formula & symmetry & case & functional & remark & result \\
\hline
HfO$_{2}$ (amorphous, 6.7 surface OH per nm²) & - & surface O atom (bonded to H and Hf, and to Hf of the adsorbate; 0.1 Å above the adsorbate-free surface's top heavy atom) beside reacted HfCp(NMe2)3 (split into C9H17HfN2 (on O) and C2H7N (with H from the slab, with no bond to the surface)), coverage 0.84 per nm² & r2SCAN ΔSCF on r2SCAN+rVV10 geometries & its lab check passed, but had no case like this; one small patch, and a learned potential made the glass; other products may be lower & O 1s binding energy (referenced to the vacuum level of the adsorbate-free surface, calibrated to one measured line) 536.06 eV; E$_{B}$(O 1s) − E$_{B}$(substrate O 1s) 1.71 eV; initial-state contribution to the substrate-referenced oxygen 1s binding-energy shift 0.71 eV; final-state contribution to the O 1s core-level shift relative to the substrate peak 1.00 eV \\
ScSi & Cmcm & Si vacancy & PBEsol + transition-state theory with r2SCAN vibrations & the same calculation in r2SCAN missed its lab check on diffusion in compounds; a lower path may exist & log₁₀ of the defect's own diffusivity parallel to a (cm²/s, not multiplied by defect concentration) at 300 °C -35.1 \\
the reaction Ta(NH3)I2* → Ta(NH3)I* + I* on N-terminated ε-TaN(10-11) & - & - & RPBE//rev-vdW-DF2 & - & forward barrier E$_{a}$,fwd, referenced to the adsorbed reactant 0.01 eV \\
TiN(111), with a full layer of O in the places of the next N, and H on one O in three versus methylated amorphous SiO2 (a model of SiOCH), with 2.8 Si-CH3 and 1.4 OH per nm² & - & initial uptake of bis(ethylcyclopentadienyl)ruthenium after the inhibitor butylphosphonic acid (100 Pa; a full layer wherever it stays), precursor at 10 Pa & transition-state theory on rev-vdW-DF2//r2SCAN+rVV10 (no better than guessing on published processes) & this method missed its lab check on sticking probabilities; first steps on ideal surfaces, not a film's selectivity; one patch of a glass that a learned potential made; the slab may have a lower form; this approach missed its lab check on selectivity; uptake on oxidised TiN is rough & log₁₀(r(oxidised TiN)/r(SiOCH)), T = 150 °C 0.3; log₁₀(r(oxidised TiN)/r(SiOCH)), T = 250 °C 0.1; log₁₀(r(oxidised TiN)/r(SiOCH)), T = 350 °C 0.1 \\
In-Zn-O in the amorphous phase (In:Zn at. ratio 1:5) & - & O atom (bonded to 1 In and 3 Zn; 3.67 Å from the defect) at an O vacancy holding two H (charge +2; as one H on metal and a hydroxyl; the missing O was bonded to 1 In and 3 Zn; nearest metals Zn at 1.9 Å, Zn at 2.2 Å, In at 2.3 Å, Zn at 2.8 Å and Zn at 3.1 Å) & r²SCAN & such values missed their lab check; a learned potential made the glass & ¹⁷O quadrupolar coupling constant C_Q -2.97 MHz; η$_{Q}$ 0.47 \\
aqueous [Pd(NH3)3(H2O)]²⁺ & - & square planar, singlet & B3LYP-D4/C-PCM with 12 explicit outer waters & - & average Pd–N(NH₃) bond distance 2.052 Å; d$_{avg}$(Pd–OH₂) 2.062 Å; count of donated hydrogen bonds to outer-sphere water 6; number of HOH···solute hydrogen bonds from the outer waters 1 \\
the gas-phase ligand exchange TiCpCl3 + BH3 → TiHCpCl2 + BH2Cl & - & - & collision-limit rate theory on r2SCAN-D4//ωB97X-D3(BJ) & not checked against measurements; no saddle was found, and the real rate may be far lower & base-10 logarithm of an upper limit to the limiting high-pressure rate constant k$_{∞}$ in cm³ molecule⁻¹ s⁻¹ at 100 °C -17.6; base-10 logarithm of an upper limit to the limiting high-pressure rate constant k$_{∞}$ in cm³ molecule⁻¹ s⁻¹ at 200 °C -15.8; base-10 logarithm of an upper limit to the limiting high-pressure rate constant k$_{∞}$ in cm³ molecule⁻¹ s⁻¹ at 300 °C -14.6; base-10 logarithm of an upper limit to the limiting high-pressure rate constant k$_{∞}$ in cm³ molecule⁻¹ s⁻¹ at 400 °C -13.8 \\
monoclinic ZrO$_{2}$ & P2$_{1}$/c & $\mathrm{F_{i}}$ defect, net spin 1 μB at charge 0 and 0 μB at charge -1, in a metastable form at charge -1 & r²SCAN & this method missed its lab check & E(0/−1) - E$_{VBM}$ 1.00 eV; E$_{CBM}$ - E(0/−1) 3.15 eV \\
Sb adatom defect on a suspended 1T-HfS$_{2}$ monolayer & - & - & HSE & such sites, shapes and spins missed their lab check & total spin moment, charge state +2 1 Bohr magnetons; nearest-neighbor Sb–S distance in charge state +2 2.47 Å; h_Sb above the outer atomic plane (q = +2) 1.77 Å; net Bader charge of Sb in the +2 charge state 1.07 e; total spin moment, charge state +1 2 Bohr magnetons; nearest-neighbor Sb–S distance in charge state +1 2.46 Å \\
amorphous-phase InGaZnO$_{4}$ & - & H atom (of a hydroxyl; nearest O at 1.003 and 1.57 Å; its O has Ga at 1.89 Å (which has 4 O), Ga at 1.92 Å (4 O)) at interstitial H (charge -1; as a hydroxyl; nearest metals Ga at 2.3 Å, In at 2.4 Å, Ga at 2.4 Å, Ga at 2.6 Å and In at 3.0 Å) & HSE06 on r2SCAN geometries & such values missed their lab check, which had only other elements; a learned potential made the glass; metals trap two of the electrons, and in HSE06 such forms are almost never as stable as charge +1; includes a lasting rearrangement of the glass & electric quadrupole coupling constant C_Q of the ²H nucleus 0.179 MHz; η$_{Q}$ 0.10 \\
HF$_{2}$⁻ attack on Si(OSiH$_{3}$)$_{3}$–H (molecular model of native silicon oxide) in water with rupture of the Si–H bond & - & 3 further explicit waters, etchant at 1 mol/L, associative path & DLPNO-CCSD(T)/CBS//B3LYP-D4 plus ωB97M-V/SMD solvation & this method missed its lab check; in ωB97M-V/SMD it lies below a neighboring minimum, so is no barrier from that side & ΔG of TS2 vs. separated reactants (Si–O cleavage, 25 °C) 74.3 kJ mol⁻¹ \\
H$_{2}$O + I → HI + OH reaction with all species adsorbed on Mo(111) & - & - & harmonic transition-state theory on r2SCAN+rVV10//rev-vdW-DF2 & the same calculation in rev-vdW-DF2 missed its lab check on barriers & log10 of the forward rate constant in s⁻¹ at 200 °C, per site at unit coverages -4.5; log10 of the forward rate constant in s⁻¹ at 300 °C, per site at unit coverages -1.6; log10 of the forward rate constant in s⁻¹ at 400 °C, per site at unit coverages 0.4; log10 k$_{b}$ (s⁻¹ per site, unit coverages) at 300 °C 10.8 \\